DFT-r2SCAN gives a neutral Y antisite on the Ag site in YAgAl (P-6m2) (vs. pure elements, 36 atoms/cell) a formation energy of 1.65 eV.